{"compound": "Fe3B4(011)", "space_group": "Immm, #71", "system": "half a plane of Fe termination above B", "method": "DFT-r2SCAN", "surface energy [J/m2]": 2.8}